compound, space group, case, theory, remark, result
Sn₂ZnBeAs₄(100) surface, No. 82, 8.6 Å film, PET-MAD-S 1.6 (machine-learned potential), -, surface formation energy 0.9 J/m2
NiTi₂B₂, No. 127, "palladium replacing nickel, 1 in 8", DFT-PBEsol, -, N(E) within ~0.4 eV of EF 0.616 states/eV per atom
TiSi2, P3212, "Pb substituting for Si, 1 in 18", hybrid DFT (HSE06), -, substitutional energy 2.5 eV
HfNi2Si2, I4/mmm, "Cd substituting for Ni, 1 in 10", DFT-PBEsol, -, N(E) within ~0.4 eV of EF 0.465 states/eV per atom
Zn₆AuCu₂Ta₃, No. 65, -, hybrid DFT (HSE06), -, mean atomic volume 15 Å^3/atom
SnGe₄C, No. 119, -, DFT (r2SCAN), -, lattice parameter a 3.843 angstrom; lattice constant c 16.75 angstrom
TlLi₃, No. 225, -, r²SCAN+SOC, -, N(E) within ~0.4 eV of EF 0.380 states/eV per atom
Ga₃NP₂, No. 44, -, evGW0@r²SCAN, -, calculated band gap 1.4 eV
Zn₃Cd₄MgS₈, No. 6, "neutral vacant sulfur site (site 3 of 8), 32-atom cell, from the pure elements", hybrid DFT (HSE06), doubtful: it includes the strain energy of another functional's geometry, formation energy E_f 3.5 eV
LaCaAsSe(112̄0) surface, No. 160, 12.8 Å film, r²SCAN+SOC, doubtful: it includes the strain energy of another functional's geometry, surface formation energy 1.0 J/m2
La4As2TeS, Imma, "(110) surface, 12.2 Å film", PET-OMAD-S (machine-learned potential), -, surface formation energy 0.5 J/m2
Cu₄Mg₂Ca, -, "(100) slab, about 13 Å thick (on the ordered crystal's own axes), with Li for the outermost Cu", hybrid DFT (HSE06), -, calculated band gap 0.0 eV